Calculated properties

formula, space group, case, method, remark, γ_surf [J m⁻²]
orthorhombic PtPd2Cu (001), Cmcm, 5.7 Å thick, hybrid DFT (HSE06), doubtful: it includes the strain energy of another functional's geometry, 1.58
delafossite PdCoO2, R-3m, "(11-20) surface, 7.0 Å film", DFT (LDA), doubtful: it includes the strain energy of another functional's geometry, 2.04
WMo2Ru3, P-6m2, "(11-20) surface, 6.9 Å film", DFT-PBEsol, -, 3.10
monoclinic Ti3V2N4 (110), C2/m, 11.1 Å thick, DFT (LDA), doubtful: it includes the strain energy of another functional's geometry, 3.81
tetragonal YbRu2Ge2 (100), I4/mmm, 10.5 Å thick, hybrid DFT (HSE06), doubtful: it includes the strain energy of another functional's geometry, 1.85
trigonal CsAgTeCl6 (11-20), P312, 3.5 Å thick, DFT (r2SCAN), doubtful: it includes the strain energy of another functional's geometry, 0.23
trigonal CuSnSb (11-20), P3m1, 4.0 Å thick, DFT-PBEsol, -, 0.58
tetragonal TiAl (001), I41/amd, 8.7 Å thick, DFT (r2SCAN), -, 1.76
hexagonal Ti3Ir2Ge3 (10-10), P-62m, 12.2 Å thick, MACE-MPA-0 (machine-learned potential), -, 1.96
rhombohedral MgHfAs2 (11-20), R-3m, 7.6 Å thick, DFT (LDA), doubtful: it includes the strain energy of another functional's geometry, 1.19
monoclinic AgIn (100), P21/m, 6.5 Å thick, DFT (r2SCAN), doubtful: it includes the strain energy of another functional's geometry, 0.60
monoclinic Pt2Pd2Ni5 (100), C2/m, 10.4 Å thick, MACE-MPA-0 (machine-learned potential), -, 2.01
LaZrPd2, P4/mmm, "(110) surface, 9.5 Å film", DFT (LDA), doubtful: it includes the strain energy of another functional's geometry, 1.25
monoclinic YMoN3 (110), P21/m, 6.0 Å thick, DFT (r2SCAN), -, 0.94
monoclinic ordered In0.5Ga0.5As0.75Sb0.25 (010), Cm, 10.6 Å thick, SevenNet-l3i5 (machine-learned potential), -, 0.36
tetragonal MoIr2 (001), I41/amd, 11.5 Å thick, DFT (r2SCAN), -, 3.48
orthorhombic HfNiGe2 (100), Pmn21, 3.9 Å thick, DFT (LDA), doubtful: it includes the strain energy of another functional's geometry, 1.55
monoclinic PdAgF4 (001), P21/c, 11.2 Å thick, DFT (r2SCAN), -, 0.36
MgZn6Ga2, Immm, "(010) surface, 7.4 Å film", DFT-PBEsol, -, 0.86
LaCoN3, P-1, "(100) surface, 8.1 Å film", BLYP, doubtful: it includes the strain energy of another functional's geometry, 0.52
tetragonal Nb4Ir5Zn (110), P4/mmm, 8.1 Å thick, MACE-MPA-0 (machine-learned potential), -, 2.41
HfPt2Si2, I4/mmm, "(100) surface, 3.9 Å film", vdW-DF-C09, doubtful: it includes the strain energy of another functional's geometry, 1.90
In4PAs3, R-3m, "(11-20) surface, 5.9 Å film", MACE-MPA-0 (machine-learned potential), -, 0.55
Sc4TiIn5, P4/mmm, "(110) surface, 8.8 Å film", PET-OMat-S (machine-learned potential), -, 0.94
tetragonal ordered CdSn0.5Ge0.5P2 (100), I-4, 11.6 Å thick, PET-MAD-S 1.6 (machine-learned potential), -, 0.80
Pd2AsSe, P21/c, "(001) surface, 11.4 Å film", hybrid DFT (HSE06), doubtful: it includes the strain energy of another functional's geometry, 0.69
tetragonal Pt3AuZn4 (110), P4/mmm, 6.0 Å thick, DFT-PBEsol, -, 1.64
hexagonal Zr2Co3Al (10-10), P63/mmc, 4.4 Å thick, PET-OMat-S (machine-learned potential), -, 2.05
AgTeI, C2/m, "(100) surface, 10.9 Å film", PET-OMat-S (machine-learned potential), -, 0.05
orthorhombic W3CrB4 (100), Imm2, 7.7 Å thick, DFT-PBEsol, -, 4.07
tetragonal Zr4AuGa (101), P4/mcc, 4.2 Å thick, r²SCAN+SOC, doubtful: it includes the strain energy of another functional's geometry, 1.71
rhombohedral Ba2Pd6AlSb (11-20), R-3m, 6.8 Å thick, DFT (r2SCAN), "doubtful: the cells may differ in a second way, such as a distortion that only some of them made, so their differences needn't come from the stated change", 0.83